First-principles data

ScGa15N16 (I-43m) was studied in DFT-r2SCAN, where its K0 equals 192 GPa.